Compound; Symmetry; Case; Theory; Remark; Substitution energy [eV]
Zr3Nb2CN4; Cm; Hf substituting for Nb (next to 3 C and 3 N), 1 in 6; DFT (PBEsol); -; -1.06
TiNbCN; C2/m, #12; substitutional tungsten impurity at the titanium site (W_Ti) (next to 5 C and 1 N), 1 of 12 replaced; r2SCAN meta-GGA; doubtful; 2.69
Nb3Ir; Pm-3n; Pb substituting for Nb, 1 in 24; DFT (PBEsol); -; 1.68
Pt2Au2Cu3; P-1, #2; substitutional zinc impurity at the gold site (Zn_Au), 1 of 8 replaced; HSE06 hybrid DFT; -; -0.90
TaSi2; P3212; Mo substituting for Si, 1 in 18; HSE06 hybrid DFT; doubtful: it includes the strain energy of another functional's geometry; 2.45
Nb3WC4; R-3m, #166; substitutional molybdenum impurity at the tungsten site (Mo_W), 1 of 4 replaced; HSE06 hybrid DFT; -; -0.19
RuCo2Ni; Pmm2; Al substituting for Co (next to 6 Co, 2 Ni and 4 Ru), 1 in 16; MACE-MPA-0 (machine-learned potential); -; -1.09
Ti3Pt; Pm-3n; Au substituting for Ti, 1 in 24; r2SCAN meta-GGA; -; -0.21
M-GdTaO4; -; substitutional lithium impurity at the tantalum site (Li_Ta), 1 of 4 replaced; DFT (PBEsol); -; 12.18
Zn6SSe5; Pmm2, #25; substitutional iron impurity at the zinc site (Fe_Zn) (site 3 of 4), 1 of 24 replaced; MACE-MPA-0 (machine-learned potential); -; 1.61
ScPt2Si2; P4/nmm, #129; substitutional tantalum impurity at the scandium site (Ta_Sc), 1 of 8 replaced; r²SCAN+SOC; doubtful: it includes the strain energy of another functional's geometry; 2.44
Bi2Sb2SeTe5; C2/m, #12; substitutional manganese impurity at the bismuth site (Mn_Bi), 1 of 6 replaced; rVV10; -; 0.79
Hf4PdCu; Cmmm, #65; substitutional iron impurity at the copper site (Fe_Cu), 1 of 6 replaced; PET-OMat-S (machine-learned potential); -; 0.16
monoclinic In2Ge2O7; -; substitutional platinum impurity at the germanium site (Pt_Ge), 1 of 6 replaced; optB88-vdW; doubtful: it includes the strain energy of another functional's geometry; 5.73
LaYPd2; P4/mmm, #123; substitutional silver impurity at the palladium site (Ag_Pd), 1 of 16 replaced; r2SCAN meta-GGA; -; 1.13
4H-SnS2; P63mc; Te substituting for Sn, 1 in 18; rVV10; -; 1.41